First-principles data

- glassy As–Sb–Te–S (27 at.% As, 6 at.% Sb, 50.9 at.% Te and 16.1 at.% S): HSE06 (remark: a learned potential made the glass) theoretical band gap excluding tail states 1.47 eV
- glassy Ga–Sb–Se (30 at.% Ga, 11 at.% Sb and 59 at.% Se): r²SCAN+rVV10 (remark: a learned potential made the glass) density (d) 4.897 g/cc, tensile modulus 30.8 GPa, average number of nearest neighbors per atom 3.07, average bond length 2.499 Å, formation energy per atom (E_form) -0.493 eV per atom